First-principles data

1. In2BiCsBr6 [#146]: r2SCAN shifted to the HSE06 gap+SOC refractive index in the long-wavelength limit 2.29, ε∞ 5.23, refractive index at a wavelength of 589 nm 2.50, Δn (long-wavelength limit) 0.027, birefringence at 589 nm 0.309, direct absorption edge (α = 1 μm⁻¹) 1.45 eV
2. Zn3MgSc4 [#166]: DFT-r2SCAN reflectivity (450 nm) 53 %, reflectivity (550 nm) 50 %, reflectivity (633 nm) 51 %, reflectivity (650 nm) 51 %
3. KFr5H6 [#12]: r2SCAN+rVV10 volume per atom 31.0 Å3/atom
4. Pt5Pd5Mo2 [#12]: DFT-r2SCAN interband contribution to ε2 at 3 eV 20, interband contribution to ε2 at 5 eV 5.7
5. BiO(NO3) [Pcca]: r2SCAN+rVV10 B0 66 GPa
6. ScFePt2 [P4/mmm]: DFT-r2SCAN DOS at the Fermi level (SOC included) 0.36 per eV per atom, cohesion energy calculated with SO coupling 5.55 eV atom⁻¹
7. Au6Mg5 [#71]: DFT-r2SCAN hyperbolic window width 0.00 eV, mean imaginary part of the interband dielectric function from 800 to 2500 nm 45
8. Pt4MgLa2Sb3 [#115]: DFT-r2SCAN reflectivity (450 nm) 45 %, reflectivity (550 nm) 42 %, reflectivity (633 nm) 47 %, reflectivity (650 nm) 47 %
9. Sm(HCO2)3 (samarium(III) formate) [#160]: DFT-r2SCAN (remark: 4f levels left out) pressure coefficient of the band gap dE_g/dP -15.8 meV/GPa, calculated V(dE_g/dV) 1.39 eV, calculated volume deformation potential of the minimum direct band gap 1.38 eV, bulk modulus B 87.7 GPa
10. La8Sb3PTe4 [R-3m]: r2SCAN+rVV10 reflectivity (450 nm) 32 %, reflectivity (550 nm) 30 %, reflectivity (633 nm) 27 %, reflectivity (650 nm) 27 %
11. Sn3CaBa [#131]: DFT-r2SCAN real part of the dielectric constant at a wavelength of 633 nm -1.3, imaginary part of the relative permittivity at 633 nm 16
12. AlNb6Ta [#65]: DFT-r2SCAN (remark: metallic, and in good metals electrons carry most of the heat) κe (Wiedemann–Franz, 300 K) 10 W/m-K, Pugh's ductility index (B/G) 3.75, longitudinal sound velocity 5.09 km s⁻¹, shear wave velocity 2.26 km s⁻¹, Debye velocity 2.55 km s⁻¹, T_Debye 291 K, glass limit of κ_lat 0.79 W/m-K
13. PrRhC2 [Amm2]: DFT-r2SCAN B0 151 GPa
14. MgIn2Te4 (magnesium indium telluride) [#121]: r2SCAN+rVV10 effective mass of electrons in the (001) plane 0.14 m_0, electron effective mass along c 0.21 m_0
15. Mn2(PO4)F (manganese(II) phosphate fluoride) [#15]: DFT-HSE06 calculated Eg 4.64 eV
16. AlCoF6 [#2]: r2SCAN+U pressure coefficient of the band gap dE_g/dP -6.2 meV/GPa, calculated V(dE_g/dV) 0.22 eV, d ln μ/d ln V of the magnetic moment μ 0.00, bulk modulus B 36.2 GPa